Bi at the Σ7 (111) twist grain boundary in fcc Cu, one solute atom per 1.16 nm²
functional: DFT-PBEsol
remark: only its sign in r2SCAN was checked against measurements
change in ideal work of separation per segregant atom, Rice-Wang thermodynamic model, segregant at its most favourable site on either fracture surface (negative if embrittling): -2.07 eV

Ar impurity at the Σ9 (221)[1-10] symmetric tilt grain boundary in body-centered cubic Mo, one segregated atom for every 0.89 nm² of boundary
functional: RPBE
remark: only its sign in r2SCAN was checked against measurements
change in ideal work of separation per segregant atom, Rice-Wang thermodynamic model, segregant at its most favourable site on either fracture surface (negative if embrittling): -5.81 eV

antimony at the coincidence-lattice interface of molybdenum (110) with the (0001) face of β-phase Si3N4, 1.05 nm² of interface per solute atom, surface cell ratio 15:2, relative rotation 19.5°, residual Si3N4 strain 3.6% / 1.5%
functional: DFT-PBEsol
remark: the same calculation in r2SCAN missed its lab check; an idealized interface, with no sites tried inside the Si3N4; the fracture surfaces are metastable; the parted face has a broken bond, near which the guest sits; includes a transfer of charge that parted faces wouldn't have
Δ(2γ_int) per solute atom in the Rice-Wang model, solute on the Si3N4 fracture surface (negative = embrittling): -1.43 eV

interstitial O at the (011) twin boundary in MnP-type NiSi, one solute atom per 0.66 nm²
functional: DFT-PBEsol
remark: not checked against measurements
change in ideal work of separation per segregant atom, Rice-Wang thermodynamic model, segregant at its most favourable site on either fracture surface (negative if embrittling): -2.34 eV

P substituting for Al at the coincidence interface of Al-terminated θ-CuAl2(001) with Ti(0001), A = 1.08 nm² per solute, coincidence lattice of 3:15 surface meshes, azimuthal rotation 15°, Ti strained by 0.1% and -3.6%
functional: DFT-PBEsol
remark: the same calculation in r2SCAN missed its lab check; an idealized interface, with no sites tried inside the Ti; the partner has distorted; may depend strongly on the coverage; the interface was relaxed in a higher electronic state; the conductor would break within itself first; the fracture surfaces are metastable
Δ(2γ_int) per solute atom in the Rice-Wang model, solute on the Ti fracture surface (negative = embrittling): -0.68 eV

Mn in place of Si at the Σ = 5 (310) symmetric tilt grain boundary (tilt axis [001]) in fluorite NiSi2, one segregated atom for every 0.92 nm² of boundary
functional: RPBE
remark: not checked against measurements; may depend strongly on the coverage; the fracture surfaces are metastable; the cut leaves faces that lie above the crystal's plain ones
change in ideal work of separation per segregant atom, Rice-Wang thermodynamic model, segregant at its most favourable site on either fracture surface (negative if embrittling): 0.27 eV

Cr-doped Σ11 (113)[1-10] symmetric tilt grain boundary in fcc Ir, one segregated atom for every 0.86 nm² of boundary
functional: DFT-PBEsol
remark: only its sign in r2SCAN was checked against measurements
change in ideal work of separation per segregant atom, Rice-Wang thermodynamic model, segregant at its most favourable site on either fracture surface (negative if embrittling): -0.07 eV

Si at the Σ7 (321)[-111] symmetric tilt grain boundary in bcc W, one solute atom per 0.94 nm²
functional: RPBE
remark: only its sign in r2SCAN was checked against measurements
Δ(2γ_int) per solute atom in the Rice-Wang model, solute in the as-cleaved position (negative = embrittling): -0.21 eV

argon segregated at the Mo(110)∥TiN(001) coincidence interface, 0.84 nm² of interface per solute atom, surface cell ratio 12:10, relative rotation 26.2°, residual TiN strain -1.9% / -4.1%
functional: RPBE
remark: the same calculation in r2SCAN missed its lab check; an idealized interface, with no sites tried inside the TiN; the fracture surfaces are metastable
Δ(2γ_int) per solute atom in the Rice-Wang model, solute on the TiN fracture surface (negative = embrittling): -5.13 eV